DFT results

NaTi2Ge2NOF18 (P1, triclinic); DFT-HSE06; calculated least direct gap: 4.97 eV
KAlBi (P21/m, monoclinic); DFT-r2SCAN; density: 4.46 g/cm³; energy above competing phases: 61 meV/atom; cohesive energy: 2.54 eV/atom; states at Fermi level: 0.02 per eV per atom
half-Heusler HfIrAs (F-43m); the RPA on formation and cohesion (on r2SCAN's orbitals); cohesive energy by the RPA: 6.38 eV per atom
Ag2HfTiO5 (I4/mmm); DFT-r2SCAN; density: 7.21 g/cm³; energy above competing phases: 236 meV/atom; cohesive energy: 5.63 eV/atom
CuGa3O6 (P21/c, monoclinic); DFT-r2SCAN; net moment: 0.00 μB per atom
Ba2Sb2Te3 (R-3m, rhombohedral), (01-15) surface plane; r2SCAN+rVV10; work function: 4.04 eV
NiCoS4 (P21/c, monoclinic), double counting: fixed, bands: pbesol, kelvin: 600; PBEsol+DMFT at 600 K with a fixed double counting, paramagnetic; paramagnet's gap by DMFT: 0.0 eV; mass enhancement by DMFT: 2.20; electronic heat capacity coefficient γ by DMFT, per formula unit: 25.9 mJ/(mol K²); paramagnet's largest lasting local moment along one axis by DMFT: 0.70 μB; largest instantaneous local moment along one axis by DMFT: 1.49 μB
ZnIr2W2O10 (P42/mnm, tetragonal); B3LYP; calculated least direct gap: 2.38 eV; calculated band gap with spin-orbit coupling: 1.99 eV; density: 9.63 g/cm³; energy above competing phases: 111 meV/atom